Simulation summary

BiCl3 (R-3c) / r2SCAN / magnetic moment per atom 0.00 Bohr magnetons per atom
Al2Ge (P-3m1) / optB86b-vdW / magnetic moment per atom 0.00 Bohr magnetons per atom
MgBr2·6H2O (C2/m) / r²SCAN+rVV10 / magnetic moment per atom 0.00 Bohr magnetons per atom
Sn2OIF (Cccm) / MS2 / magnetic moment per atom 0.00 Bohr magnetons per atom
CoGa2S4 (I-4) / HSE06 / magnetic moment per atom 0.00 Bohr magnetons per atom
Mg5CuO6 (P4/mmm) / r²SCAN+U (remark: the magnetic order is undecided) / magnetic moment per atom 0.08 Bohr magnetons per atom
Mg4VO5 (R-3m) / r²SCAN+U / magnetic moment per atom 0.00 Bohr magnetons per atom
Ga9Cd3Ag7Te20 (R3) / r²SCAN+rVV10 / magnetic moment per atom 0.00 Bohr magnetons per atom
SnZnNa2S4 (Pc) / r²SCAN+rVV10 / magnetic moment per atom 0.00 Bohr magnetons per atom
K5AuC4N4 (R3m) / r²SCAN+rVV10 / magnetic moment per atom 0.00 Bohr magnetons per atom
Ti3Ru2OsP3 (Amm2) / r²SCAN+rVV10 / magnetic moment per atom 0.00 Bohr magnetons per atom
PdNi3As4 (P-3m1) / r2SCAN / magnetic moment per atom 0.00 Bohr magnetons per atom
Al2GaZn (P4/mmm) / vdW-DF-cx / magnetic moment per atom 0.00 Bohr magnetons per atom
VIrSi (F-43m) / r2SCAN / magnetic moment per atom 0.00 Bohr magnetons per atom
MoZnN2 (P63mc) / r²SCAN+rVV10 / magnetic moment per atom 0.00 Bohr magnetons per atom
AgCaI3 (R-3) / r2SCAN / magnetic moment per atom 0.00 Bohr magnetons per atom